Computed values

According to HSE, Mg2Cd2ZnS5 (Imm2) has a theoretical band gap E_g of 3.11 eV.
According to GGA-PBEsol, Co3Zn2Ge (P-3m1, No. 164) has a theoretical band gap E_g of 0.00 eV.
According to rev-vdW-DF2, NaHSe (P4/nmm) has a theoretical band gap E_g of 2.19 eV.
At the HSE level, InSb (indium antimonide) (Pmna, No. 53) (-1.5% uniaxial strain along [001]) shows a theoretical band gap E_g of 0.00 eV. Measurements on unstrained InSb (zincblende, F-43m) find a band gap of 0.17 eV (300 K).
According to HSE06@PBE, an atomically thin sheet of Hg6TeS3Se2 (+2.4% biaxial strain in its plane) has a theoretical band gap E_g of 1.06 eV.
According to HSE, Ni4Au2CuAgPb8 (C2/m, No. 12) (at 3 GPa) has a theoretical band gap E_g of 0.00 eV.
According to WC, β-Sn (I41/amd) (+2.4% uniaxial strain along [001]) has a theoretical band gap E_g of 0.00 eV. Experiment gives unstrained Sn (I41/amd) a band gap of 0 eV (a metal, no gap).
According to MVS, CaCu5As4 (P-3m1, No. 164) has a theoretical band gap E_g of 0.00 eV.
At the r2SCAN+D3(BJ) level, C18H8N4O2 (C2/m, No. 12) (at 2 GPa) shows a theoretical band gap E_g of 1.53 eV.
According to revPBE0, NiN4H6O4 (C2/m) has a theoretical band gap E_g of 4.81 eV.
At the HSE level, Pb2NbIrO6 (Fm-3m, No. 225) (on the lattice of Ba2NbIrO6) shows a theoretical band gap E_g of 2.12 eV.
According to evGW@r2SCAN, In2Ga2B4AsP7 (P1) (P1 order with 32% unlike pairs) (remark: doubtful: a label or description may not fit the structure that was computed) has a theoretical band gap E_g of 1.11 eV.